Computed values

crystal, case, theory, transition-state O–C bond length for the bond being broken [Å], "magnitude of the imaginary vibrational wavenumber at the saddle point, slab kept rigid [cm-1]", q_Bader(ads) at the TS [e], ZPE(TS) − ZPE(reactant state) [eV]
HCOOH* → CHOH* + O* on EtCp-precovered Ir(111) (1.2 EtCp/nm²), slab cell with a surface area of 1.61 nm², rev-vdW-DF2, 2.06, 322, -0.64, -0.03